Calculated properties

Calculations on PbHgSTe in P4/mmm with PET-OMAD-S (machine-learned potential) yield a volume of 26.9 Å³ per atom.
With GGA-PBE, we obtain for Ga₃AlP₄ in Cm, monoclinic (+3% biaxial strain parallel to (001)) a volume of 21.7 Å³ per atom.